Formula  Space group  Case  Functional  Remark  Result
AuCaCuSi<sub>2</sub>  F222  -  hybrid DFT (HSE06)  -  average DOS within approximately ±0.4 eV of the Fermi level 0.259 states/eV per atom; ω<sub>max</sub>(Γ) of the simulation cell 440.6 1/cm
Au<sub>3</sub>NPd  Pm-3m  -  DFT (LDA)  -  formation enthalpy 0.6 eV atom⁻¹
RbVCl6  F-43m  -  DFT-PBEsol  doubtful  effective mass of electrons 1.76 mₑ
AlGaN<sub>4</sub>Sc<sub>2</sub>  P2/m  -  TM  -  calculated smallest direct gap 1.130 eV
BaCaTi₂O₆  R3, #146  -  rigid-ion Morse (force field)  -  transverse sound velocity v<sub>t</sub> of the polycrystalline aggregate 3.479 km/s; Debye temperature from elastic constants 485.5 K
vacancy-ordered double perovskite Br<sub>6</sub>K<sub>2</sub>Ru  -  -  DFT-PBEsol  -  average DOS within approximately ±0.2 eV of the Fermi level 0.555 states/eV per atom; spin polarization near the Fermi level -98.95 %; arithmetic mean of the Voigt and Reuss shear moduli 6.58 GPa; aggregate Young's modulus Y (VRH) 17.38 GPa; c<sub>11</sub> 21.58 GPa; c<sub>12</sub> 13.52 GPa
MoVP  P-62m  -  MACE-MPA-0 (machine-learned potential)  -  lowest zone-center optical phonon frequency (negative if imaginary) -54.12 1/cm
Mg<sub>2</sub>S<sub>3</sub>TeZn<sub>2</sub>  Amm2  uniaxial [010] strain of -1.2%  DFT (r2SCAN)  without LO-TO splitting  highest optical phonon frequency at Γ 389 1/cm